First-principles data

Task: estimate the rev-vdW-DF2 result for the surface reaction Al(CH₃)(ads) + H(ads) → Al(ads) + CH₄(ads) on Ru(101̄5) (remark: this method missed its lab check).
Answer: activation barrier with respect to the separately adsorbed reactants 1.35 eV

Task: estimate the r2SCAN+rVV10//rev-vdW-DF2 result for the reaction cyclo[C(CHCH3)CHCHCHCHCH]* + O* → cyclo[C(CHCH2)CHCHCHCHCH]* + OH* on Mo(110) (remark: the same calculation in rev-vdW-DF2 missed its lab check).
Answer: activation barrier with respect to the separately adsorbed reactants 1.17 eV

Task: estimate the RPBE//rev-vdW-DF2 result for the surface reaction Al(CH₃CH(CH₂)CH₃)2(ads) + TiBr₄(ads) → Al(CH₃CH(CH₂)CH₃)2Br(ads) + TiBr₃(ads) on Al-terminated Al₃Ti(110) (remark: the program warned about an electronic state; close to its periodic image, so may depend on the cell's size; further bonds break past the saddle).
Answer: activation barrier with respect to the separately adsorbed reactants 0.87 eV

Q: What does r2SCAN+rVV10//rev-vdW-DF2 give for the CH₃CH + O → CH₂CH + OH reaction with all species adsorbed on Ir(211) (remark: the same calculation in rev-vdW-DF2 missed its lab check)?
A: The activation barrier with respect to the separately adsorbed reactants is 1.72 eV.

Q: What does RPBE//rev-vdW-DF2 give for the NH₃ + O → NH₂ + OH reaction with all species adsorbed on Rh(211) (remark: a lower minimum lies just before the saddle)?
A: The activation barrier with respect to the separately adsorbed reactants is 0.86 eV.

Q: What does rev-vdW-DF2 give for the reaction between surface-bound SiF and H that leaves HF and Si adsorbed on a δ-Ni₂Si(100) surface terminated by nickel (Miller indices for b < a < c) (remark: this method missed its lab check)?
A: The activation barrier with respect to the separately adsorbed reactants is 1.77 eV.

Q: What does r2SCAN+rVV10//rev-vdW-DF2 give for the reaction C2H2* + O* → CHC* + OH* on Ni(111) (remark: the same calculation in rev-vdW-DF2 missed its lab check)?
A: The activation barrier with respect to the separately adsorbed reactants is 1.49 eV.

Q: What does rev-vdW-DF2 give for the OCHNCHO + O → OCHNCO + OH reaction with all species adsorbed on Cu(111) (remark: this method missed its lab check)?
A: The activation barrier with respect to the separately adsorbed reactants is 1.55 eV.

Q: What does RPBE//rev-vdW-DF2 give for *NH₃ + *Cl → *NH₂ + *HCl on the mixed Al/Ni-terminated NiAl(110) surface?
A: The activation barrier with respect to the separately adsorbed reactants is 1.43 eV.

Q: What does optB88-vdW//rev-vdW-DF2 give for the reaction NbBr5* + SiI3* → NbBr4* + SiBrI3* on Si-terminated NbSi2(10-12) (remark: the same calculation in rev-vdW-DF2 missed its lab check; further bonds break past the saddle)?
A: The activation barrier with respect to the separately adsorbed reactants is 0.93 eV.

Task: estimate the RPBE//rev-vdW-DF2 result for TaF₅* + AlCl₃* -> AlCl₃F* + TaF₄* on Al-terminated Al₃Ta (110).
Answer: activation barrier with respect to the separately adsorbed reactants 0.35 eV

Q: What does r2SCAN+rVV10//rev-vdW-DF2 give for the elementary step AlH₃* + ScI₃* → AlH₃I* + ScI₂* on Al/Sc-terminated Al₃Sc(111) (remark: the same calculation in rev-vdW-DF2 missed its lab check; the barrier may be too low, as DFT didn't follow the whole path)?
A: The activation barrier with respect to the separately adsorbed reactants is 1.46 eV.

Q: What does r2SCAN+rVV10//rev-vdW-DF2 give for the reaction Ni(acac)2* + H* → Ni(acac)* + Hacac* on Ni/Si-terminated NiSi(111) precovered with 2.6 H per nm² (1.54 nm² cell, Hacac: acetylacetone (enol), acac: acetylacetonate) (remark: the same calculation in rev-vdW-DF2 missed its lab check on clean surfaces' barriers; the layer rearranges into a higher form than its reference, and a lower one may exist; only an estimate, as no saddle converged)?
A: The activation barrier with respect to the separately adsorbed reactants is 1.51 eV.

Q: What does r2SCAN+rVV10//rev-vdW-DF2 give for the conversion of RuCl₄* + SiI₃* to RuCl₃* + SiClI₃* on the Ru/Si-terminated (110) slab of RuSi in its CsCl-type phase (remark: the same calculation in rev-vdW-DF2 missed its lab check; the path may rise further; only an estimate, as no saddle converged; further bonds break past the saddle)?
A: The activation barrier with respect to the separately adsorbed reactants is 1.41 eV.

Task: estimate the optB88-vdW//rev-vdW-DF2 result for the reaction Ni(EtCp)* + H* → Ni* + EtCpH* on Si-terminated NiSi2(111) (EtCpH: 1-ethylcyclopentadiene) (remark: the same calculation in rev-vdW-DF2 missed its lab check; the path may rise further; only an estimate, as no saddle converged).
Answer: activation barrier with respect to the separately adsorbed reactants 1.35 eV

Task: estimate the rev-vdW-DF2 result for the reaction Cu(acac)2* + H* → Cu(acac)* + Hacac* on Al-terminated θ-CuAl2(001) (Hacac: acetylacetone (enol), acac: acetylacetonate) (remark: this method missed its lab check; a bond is so stretched that an adsorbate may be little more than its pieces; the barrier may be far too high, as the path may not begin at the reactant's lowest pose).
Answer: activation barrier with respect to the separately adsorbed reactants 2.09 eV

Q: What does r2SCAN+rVV10//rev-vdW-DF2 give for the reaction Ti(N(CH3)2)2* + H* → Ti(N(CH3)2)* + HN(CH3)2* on Si-terminated C49-TiSi2(021) (axes a < c < b) (remark: the same calculation in rev-vdW-DF2 missed its lab check; the saddle is only one stage's, and another may be higher; DFT didn't follow the whole path)?
A: The activation barrier with respect to the separately adsorbed reactants is 1.64 eV.

Q: What does optB88-vdW//rev-vdW-DF2 give for the reaction Ti(N(CH3)2)2* + H* → Ti(N(CH3)2)* + HN(CH3)2* on N/Ti-terminated TiN(100) (remark: the same calculation in rev-vdW-DF2 missed its lab check; the saddle is only one stage's, and another may be higher; DFT didn't follow the whole path)?
A: The activation barrier with respect to the separately adsorbed reactants is 1.75 eV.

Task: estimate the rev-vdW-DF2 result for the reaction Mo(NH)Cl3* + H* → Mo(NH)Cl2* + HCl* on Mo/N-terminated β-Mo2N(001) (remark: this method missed its lab check; the program warned about an electronic state; the saddle is mainly another motion than the bond's breaking).
Answer: activation barrier with respect to the separately adsorbed reactants 2.72 eV

Q: What does optB88-vdW//rev-vdW-DF2 give for the surface reaction H₂O* + I* → HI* + OH* on the Si-terminated Mo₃Si(110) surface (remark: the same calculation in rev-vdW-DF2 missed its lab check)?
A: The activation barrier with respect to the separately adsorbed reactants is 0.80 eV.

Task: estimate the RPBE//rev-vdW-DF2 result for the reaction AlH3Cl* + RhCl2* → AlH2Cl* + RhHCl2* on Al/Rh-terminated RhAl(110) (remark: only an estimate, as no saddle converged; further bonds break past the saddle).
Answer: activation barrier with respect to the separately adsorbed reactants 0.81 eV

Task: estimate the r2SCAN+rVV10//rev-vdW-DF2 result for the reaction NH3* + Cl* → NH2* + HCl* on Si-terminated PtSi(011) (axes b < a < c) (remark: the same calculation in rev-vdW-DF2 missed its lab check).
Answer: activation barrier with respect to the separately adsorbed reactants 1.55 eV

Q: What does rev-vdW-DF2 give for Al(C₂H₅)₃F* + TiF₃* -> Al(C₂H₅)₂F* + Ti(C₂H₅)F₃* on γ-TiAl(110) with Al termination (remark: this method missed its lab check; a lower minimum lies just before the saddle)?
A: The activation barrier with respect to the separately adsorbed reactants is 0.67 eV.

Task: estimate the RPBE//rev-vdW-DF2 result for the reaction Co(tmeda)Cl2* + Al(N(CH3)2)2* → Co(tmeda)Cl* + Al(N(CH3)2)2Cl* on Al/Co-terminated CoAl(110) (tmeda: tetramethylethylenediamine) (remark: may include the slab's own magnetism; close to its periodic image, so may depend on the cell's size; only an estimate, as no saddle converged).
Answer: activation barrier with respect to the separately adsorbed reactants 1.07 eV

Q: What does optB88-vdW//rev-vdW-DF2 give for the WO(OH) + H → WO + H₂O reaction with all species adsorbed on W(110) (remark: the same calculation in rev-vdW-DF2 missed its lab check; the saddle is only one stage's, and another may be higher; DFT didn't follow the whole path)?
A: The activation barrier with respect to the separately adsorbed reactants is 2.45 eV.

Task: estimate the optB88-vdW//rev-vdW-DF2 result for the reaction TiCl4* + H* → TiCl3* + HCl* on Si-terminated TiSi(210) (axes b < c < a) (remark: the same calculation in rev-vdW-DF2 missed its lab check).
Answer: activation barrier with respect to the separately adsorbed reactants 1.47 eV